Simulation summary

crystal; system; method; remark; result
non-crystalline InGaZnO4; random atom, defect-free; LAK ΔSCF on r2SCAN geometries; "not checked against measurements; a learned potential made the glass"; "Ga 2p ⟨ΔEb⟩ over 16 sites (zero at the mean Ga binding energy of the film without defects) 0.06 eV; Ga 2p binding energy minus its mean over Ga atoms in the defect-free film, lowest of 16 sites -0.28 eV; Ga 2p core-level shift (CLS) from the mean Ga 2p BE of the defect-free film, maximum across 16 sites 0.64 eV; 1-sigma scatter of the gallium 2p core-electron binding energy shift (ΔCEBE) across 16 sites 0.26 eV; Ga 2p XPS binding-energy shift from the element's average in the defect-free film (mean over the 8 sites 4-fold coordinated by O) 0.06 eV; Ga 2p XPS binding-energy shift from the element's average in the defect-free film (mean over the 7 sites 5-fold coordinated by O) 0.04 eV"
monoclinic Ga2O3; Al on the Ga site, charge 0, on the Ga site with 6 O at 1.94 to 2.07 Å, atom: Ga with 6 O at 1.93 to 2.09 Å, 3.0 Å from the defect; HSE06 ΔSCF on r2SCAN geometries; such values missed their lab check, which had only other elements; "gallium 2p core-electron binding energy minus its value at the same site in the defect-free lattice 0.03 eV; Ga 2p core-level binding energy shift relative to the average over Ga sites in the perfect crystal -0.01 eV"